Simulation summary

HfBe2 (P6/mmm, hexagonal) by PBEsol => average DOS within approximately ±0.2 eV of the Fermi level 0.541 states/eV per atom, average electron speed at the Fermi level 4.882 10⁵ m/s
Cu5Ru (C2/m, monoclinic), (100) surface, 3.8 Å thick film by PBEsol => work function Φ 4.89 eV
Ru3Nb2Ti (P-3m1, trigonal) by PBEsol => average DOS within approximately ±0.2 eV of the Fermi level 1.302 states/eV per atom
Ga5InSr5 (P-6m2, hexagonal), neutral gallium vacancy (4-fold site), 33-atom supercell by HISS => average DOS within approximately ±0.4 eV of the Fermi level 0.429 states/eV per atom
TaMo6 (R-3m) by r2SCAN => average DOS within approximately ±0.2 eV of the Fermi level 0.475 states/eV per atom
NdTeCl (P4/nmm, tetragonal) by SCAN+rVV10 => total magnetic moment per atom 1.00 μB/atom
TaSr3LiO6 (R-3c, rhombohedral), lithium-site magnesium, 1-in-4 replacement by HSEsol (remark: doubtful) => net spin magnetisation per cell 0.250 μB, max. atomic spin moment ms 0.027 μB
Nb2Ta (I4/mmm, tetragonal), (001) surface, 4.9 Å thick film by r2SCAN => work function Φ 3.58 eV
Ga3InAs4 (P3m1, trigonal) by PBEsol => calculated E_LUMO − E_HOMO 0.000 eV
CrTl2NaCl6 (P-3m1, trigonal), (11-20) surface, 13.8 Å thick film by HSE06 => surface energy γ 0.08 J m⁻²
Sb3AsSe6 (P2_1/m, monoclinic) by PET-OMat-S+D3(BJ) (machine-learned potential) => softest optical mode frequency at q = 0 (negative if unstable) 18.15 cm⁻¹
Pb6S2Se3Te (P-3m1, trigonal) by DD-RSH-CAM => calculated widest gap in the density of states around EF 0.616 eV, calculated E_LUMO − E_HOMO 0.616 eV
ZnAgPd3 (C2/m, monoclinic), (001) surface, 14.1 Å thick film by r2SCAN+SOC => average DOS within approximately ±0.2 eV of the Fermi level 0.370 states/eV per atom
Mo3SnZr2Se12 (P312, trigonal) by r2SCAN+rVV10 => average DOS within approximately ±0.4 eV of the Fermi level 0.435 states/eV per atom, electron spin polarization in an energy window around EF 58.11 %, max. atomic spin moment ms 1.753 μB
NaCsTe (P4/nmm, tetragonal) by HISS => calculated minimum direct band gap 3.205 eV
Hf3MnN (Cmcm), (110) surface, 9.3 Å film by r2SCAN (remark: doubtful) => surface energy γ 1.78 J m⁻²
CaCuO2 (P4/mmm), V substituting for Cu, 1 in 8 by r2SCAN => unit cell dimension a 3.856 Å, c 3.163 Å, mean distance between the dopant and its 4 nearest neighbours 1.841 Å, relative change in mean atomic volume 1.169 %
Ga3Pt4ScLa2 (P-4m2, tetragonal), neutral carbon in an interstitial position, relative to the pure elements, supercell of 30 atoms by PBEsol => defect formation energy 1.29 eV
Tl3ClBr2 (Immm, orthorhombic), (100) surface, 11.5 Å thick film by HSE06 => surface energy γ 0.15 J m⁻²
CuZn2P2O8 (P-1), (001) surface, 18.4 Å film by PBEsol => E_vac − E_VBM 7.12 eV
IrTa3Zr2 (P6_3/mmc, hexagonal) by PBEsol => average DOS within approximately ±0.4 eV of the Fermi level 0.752 states/eV per atom, modulus of rigidity (Hill average) 78.78 GPa, aggregate Young's modulus Y (VRH) 207.8 GPa, stiffness matrix element C11 285.1 GPa, stiffness matrix element C12 117.1 GPa, stiffness matrix element C13 154.5 GPa
PdAg8 (I4/mmm), neutral Ag vacancy (next to 11 Ag and 1 Pd), 27-atom cell, Pd-rich by r2SCAN => defect formation energy 0.90 eV
L12 Ir3V, (311) surface, 3.4 Å thick film by r2SCAN => work function Φ 4.73 eV
Fe5Co6In (C2/m) by r2SCAN => average DOS within approximately ±0.4 eV of the Fermi level 0.268 states/eV per atom, electron spin polarization in an energy window around EF 6.46 %, max. atomic spin moment ms 3.113 μB